{"formula": "polar orthorhombic (Pca21) Hf0.5Zr0.5O2 with Be on 3.12% of the cation sites and compensating vacancies on 1.56% of the O sites", "case": "(111) film at -2% biaxial strain, one quasi-random Zr16Hf15BeO63 cell, uniform polarization reversal through the tetragonal structure", "xc": "r2SCAN+rVV10", "remark": "the tetragonal structure is distorted", "mean displacement of the anion sublattice relative to the cation sublattice [Å]": 0.481, "effective charge of an anion over its travel [e]": -1.97}